The (110) surface of CuNi$_2$Mo in No. 123 (3.7 Å thick film) was studied in LDA (remark: doubtful: it includes the strain energy of another functional's geometry), where its E$_{surf}$ equals 2.8 J/m^2.
Within LDA, the (101) surface of CuPt$_5$W$_4$ in No. 123 (10.8 Å thick film) (remark: doubtful: it includes the strain energy of another functional's geometry) is found to have an E$_{surf}$ of 3.3 J/m^2.
The (010) surface of FeSc$_2$Si$_2$ in No. 12 (3.9 Å thick film) was studied in HISS (remark: doubtful: it includes the strain energy of another functional's geometry), where its E$_{surf}$ equals 2.3 J/m^2.
Within PET-OMat-S (machine-learned potential), the (11-20) surface of Ba2IrNiZn6 in R-3m (13.2 Å film) is found to have an E$_{surf}$ of 0.8 J/m^2.
The (10$\bar{1}$0) surface of Mo$_2$W$_3$Nb$_4$ in No. 164 (7.8 Å thick film) was studied in PBEsol, where its E$_{surf}$ equals 3.3 J/m^2.
Within r2SCAN+D3(BJ), the (001) surface of Ca2CdO3 in Immm (10.0 Å film) is found to have an E$_{surf}$ of 1.9 J/m^2.
The (110) surface of TiNbMoZn in P4mm (6.9 Å film) was studied in SevenNet-l3i5 (machine-learned potential), where its E$_{surf}$ equals 1.7 J/m^2.
Within SevenNet-l3i5 (machine-learned potential), the (100) surface of Fe$_2$YbGe$_2$ in No. 139 (7.7 Å thick film) is found to have an E$_{surf}$ of 1.1 J/m^2.